Computed values

r2SCAN+rVV10 run on otherwise adsorbate-free GaAs(110) slab with an applied in-plane strain of −1.5%, reaction H* + H* → H2(g) (recombinative desorption) at two bonded surface atoms (Ga-H and As-H), 1.31 nm² cell finished: q_Bader of the reacting As atom at the TS = -0.55 e, q_Bader of the reacting Ga atom at the TS = 0.80 e